Within r2SCAN meta-GGA, BaRu3Sn6 (space group Cmcm) is found to have a worst-axis ρ_0λ of 316 ×10⁻¹⁶ Ω m².
Within r2SCAN meta-GGA, the yttrium nickel germanide Y₄NiGe₈ (space group Pmm2, no. 25) is found to have a worst-axis ρ_0λ of 65.5 ×10⁻¹⁶ Ω m².